Computed values

compound	system	method	remark	result
an O vacancy near the interface of amorphous Al2O3 on amorphous SiO2	0.6 Å into the amorphous Al2O3 from interface 1, total charge 0, reaction: the O vacancy + H2 → 2 H on its cations	r2SCAN+rVV10 + transition-state theory with a kT/h prefactor	one path at one site in one model; not checked against measurements	order of magnitude, log10(k/s⁻¹), of the forward rate with zero-point vibrational energy correction at 125 °C 4.9; order of magnitude, log10(k/s⁻¹), of the forward rate with zero-point vibrational energy correction at 400 °C 8.4; log10 k_−1 (k_−1 in s⁻¹, reverse step, ZPE-corrected) at 125 °C -8.7; log10 k_−1 (k_−1 in s⁻¹, reverse step, ZPE-corrected) at 400 °C 0.3
Al0.75Sc0.25N (wurtzite), Y content 16.7% of cation sites	(0001) film at -2% biaxial strain, one quasi-random Al28Sc12Y8N48 cell, uniform polarization reversal through the layered hexagonal structure	r2SCAN	-	half of the polarisation reversal 2P_s along the c-axis 113.3 μC/cm²